Simulation summary

[transition-state theory on optB88-vdW//r2SCAN+rVV10] amorphous SiO2 surface bearing 4.1 OH groups per nm², reaction O-H* + MoF6 → O-MoF5* + HF at a full inhibitor layer of butylphosphonic acid (bound by BuPO3H2 + OH* → PC4H10O3* + H2O; 3.4 per nm²), 10 Pa gas pressure, 1.45 nm² cell (remark: not checked against measurements; one patch of a glass that a learned potential made; the slab has a lower form; with estimated vibrations): log10 of the site-normalized net reaction rate in s⁻¹ at 250 °C, with competing channels neglected = -18.1, log10 of the site-normalized net reaction rate in s⁻¹ at 400 °C, with competing channels neglected = -13.8, log10 of the site-normalized net reaction rate in s⁻¹ at 550 °C, with competing channels neglected = -11.1
[transition-state theory on HSE06-D3(BJ)//r2SCAN+rVV10] a-Si3N4 surface bearing 4.3 NH2 groups and 4.3 NH groups per nm², reaction RuO4 → RuO4* (in which the surface's Si-N bond parts) at a full inhibitor layer of acetic acid (bound by AcOH + NH2* → C2H3O2* + NH3; 4.3 per nm²), 10 Pa gas pressure, 1.16 nm² cell (remark: not checked against measurements; from a constrained structure, not a true saddle; its edge-sharing tetrahedra may be unusually reactive; its electronic state is in doubt; one patch of a glass that a learned potential made; the final products' energy is unknown; the slab has a lower form; with estimated vibrations): log10 of the site-normalized net reaction rate in s⁻¹ at 150 °C, with competing channels neglected = -37.5, log10 of the site-normalized net reaction rate in s⁻¹ at 250 °C, with competing channels neglected = -30.2, log10 of the site-normalized net reaction rate in s⁻¹ at 350 °C, with competing channels neglected = -25.2